DFT results

Formula  Symmetry  Theory  States at the Fermi level per eV per atom of its element (La 5d)  States at the Fermi level per eV per atom of its element (La 4f)  States at the Fermi level per eV per atom of its element (Sc 3d)  States at the Fermi level per eV per atom of its element (Ag 4d)
La4ScAg  P4/mmm, tetragonal  r2SCAN  0.89  0.094  0.91  0.049